First-principles data

With r2SCAN molecular dynamics, we obtain for one impact of a neutral 6.8 eV Xe atom on clean Pt(111) (incident at 45° from the normal, on a line that passes 1.40 Å from Pt at the top and 1.12 Å from Pt at the top, slab at 0 K, depths below the host's highest atom, negative above it) (remark: one trajectory, not a mean) a kinetic energy of the slab (at 400.8 fs) of 1.52 eV.

With r2SCAN molecular dynamics, we obtain for one impact of a neutral 35 eV Ar atom on Si(100)-(2×1), with one Cl on each dimer atom (incident along the normal, aimed at a point 0.1 Å from the highest atom, which is Cl, on a line that passes 0.10 Å from Cl 1.9 Å above the top and 0.67 Å from Si at the top, slab at 0 K, depths below the host's highest atom, negative above it) (remark: one trajectory, not a mean) a kinetic energy of the slab (at 522.4 fs) of 7.03 eV.

With r2SCAN molecular dynamics, we obtain for one impact of a neutral 15 eV Ar atom on fluorinated monoclinic HfO2(-111) at a coverage of 18.3 F nm⁻² (incident along the normal, aimed at a point 0.1 Å from the middle of the widest gap between the top atoms, on a line that passes 1.73 Å from F 1.0 Å above the top and 1.85 Å from F 0.3 Å above the top, slab at 0 K, depths below the host's highest atom, negative above it) (remark: the total energy wasn't well conserved; one trajectory, not a mean) a kinetic energy of the slab (at 1.3 fs) of 0.00 eV, a kinetic energy of the slab (at 8.9 fs) of 0.00 eV, a kinetic energy of the slab (at 16.6 fs) of 0.01 eV, a kinetic energy of the slab (at 24.5 fs) of 0.26 eV, a kinetic energy of the slab (at 33.5 fs) of 1.45 eV and a kinetic energy of the slab (at 37.7 fs) of 2.38 eV.